Simulation summary

Formula  Space group  System  Theory  Remark  Mean Fermi velocity [×10⁵ m/s]
Pt9Cu3B5  P-62m  r2SCAN structure  r²SCAN  -  4.96
Ni$_{4}$P$_{2}$Zr  P4$_{2}$/mnm  geometry optimized at the r²SCAN level  LAK  -  2.71
tetraberyllium boride (Be$_{4}$B)  P4/nmm  geometry optimized at the r²SCAN level  GGA-PBEsol  -  11.6
α-GeTa$_{3}$  -  geometry optimized at the r²SCAN level  r2SCAN + spin-orbit coupling  -  1.61
AlAu$_{2}$Hf$_{3}$  Fd-3m  geometry optimized at the r²SCAN level  GGA-PBEsol  -  2.31
Li2ZnGe  P63/mmc  r2SCAN structure  r2SCAN + spin-orbit coupling  -  7.29
CaGe$_{2}$Rh$_{2}$  I4/mmm  geometry optimized at the r²SCAN level  LAK  -  7.32
Ni2SnP  Pnma  r2SCAN structure, axes b < c < a  HSE  -  8.55
TlMo6S8  R-3  r2SCAN structure  GGA-PBEsol  -  1.66
PtY$_{2}$  Pnma  r²SCAN geometry, b < a < c setting  r2SCAN + spin-orbit coupling  -  2.28
IrSiY  Pnma  r²SCAN geometry, b < a < c setting  r²SCAN  -  4.00
Ru2Si  Pnma  r2SCAN structure, axes b < a < c  HSE  -  4.21
TaReSi  Ima2  r2SCAN structure, axes c < a < b  r2SCAN + spin-orbit coupling  -  2.62
Be$_{12}$Co  I4/mmm  geometry optimized at the r²SCAN level  GGA-PBEsol  -  5.55
In$_{3}$Sr  P6$_{3}$/mmc  geometry optimized at the r²SCAN level  HSE  -  8.20
palladium triphosphide (PdP$_{3}$)  Im-3  geometry optimized at the r²SCAN level  HSE  -  3.52
Hf4NiP  P4/mcc  r2SCAN structure  GGA-PBEsol  -  2.98
Au$_{4}$In$_{6}$K  P-6m2  geometry optimized at the r²SCAN level  LAK  -  9.51
AuGeNa  Imm2  structure optimized with r2SCAN, axes chosen so that c > b > a  r²SCAN  -  8.44
AlB2-type BaGa2  P6/mmm  r2SCAN structure  LAK  -  4.50
GeNiPt$_{2}$  Fmmm  structure optimized with r2SCAN, axes chosen so that c > b > a  r2SCAN + spin-orbit coupling  -  2.46
CuSe2  Pa-3  r2SCAN structure  r2SCAN + spin-orbit coupling  -  4.37
BaNiO3-type barium titanium selenide  -  geometry optimized at the r²SCAN level  r2SCAN + spin-orbit coupling  without dispersion, so weakly bound layers or chains may lie too far apart  2.79
B$_{2}$CRh$_{2}$Y  I4/mmm  geometry optimized at the r²SCAN level  GGA-PBEsol  -  5.71